Simulation summary

According to r2SCAN, FePd2Au (P4/mmm) has a real part of the relative permittivity at 633 nm of -12 and an optical dielectric constant (imaginary part, 633 nm) of 31.
According to r²SCAN+U, PuOF2 (C2/c) has a convex hull distance ΔE_hull of 93 meV atom⁻¹ and a density of 7.62 g/cm^3.
According to r²SCAN+rVV10, RbKTe5 (Cm) has a mean Rb Bader volume of 28.4 Å^3, a mean K Bader volume of 23.3 Å^3 and a mean Te Bader volume of 42.4 Å^3.
According to r2SCAN, Zr3N2 (Immm) has an avg. Bader charge (Zr) of 1.34 e and an avg. Bader charge (N) of -2.02 e.
According to r²SCAN+rVV10, C11H15N5S (P-1) has an avg. Bader charge (C) of 0.45 e, an avg. Bader charge (H) of 0.12 e, an avg. Bader charge (N) of -1.36 e and an avg. Bader charge (S) of -0.02 e.
At the r2SCAN level, Zr4CoCu3 (Pmm2) shows a plasma frequency ωp of 2.19 eV, a r.m.s. Fermi speed of 2.29 ×10⁵ m/s, a bulk resistivity × electron mean free path of 26.2 ×10⁻¹⁶ Ω m², a smallest principal plasma frequency of 1.43 eV, a maximum Drude plasma frequency of 2.93 eV and a ρλ product along the best axis of 16.0 ×10⁻¹⁶ Ω m².
At the r²SCAN+U level, Ca2TiVO6 (C2/m) shows a mean Ca Bader volume of 11.4 Å^3, a mean Ti Bader volume of 6.6 Å^3, a mean V Bader volume of 6.6 Å^3 and a mean O Bader volume of 12.3 Å^3.
According to r2SCAN, SrAl2Cm2O7 (I4/mmm) has a Vzz(Sr) of 3.94 ×10²¹ V/m², an EFG asymmetry parameter η at the Sr site of 0.00, a Sr NQCC (absolute value) of 29.1 MHz, a highest zero-field quadrupole resonance frequency of the Sr nuclei of 4.85 MHz, a Vzz(Al) of 1.40 ×10²¹ V/m² and an EFG asymmetry parameter η at the Al site of 0.00.